{"compound": "GeSi₃VW", "space_group": "Amm2", "method": "DFT (r2SCAN)", "N(E) within ~0.4 eV of EF [states/eV per atom]": 0.314}
{"compound": "CN₇Nb₃Ti₅", "space_group": "Cm", "system": "tantalum-for-niobium substitution (Ta_{Nb}) (site 2 of 2), 1 in 6", "method": "DFT-PBEsol", "N(E) within ~0.4 eV of EF [states/eV per atom]": 0.403}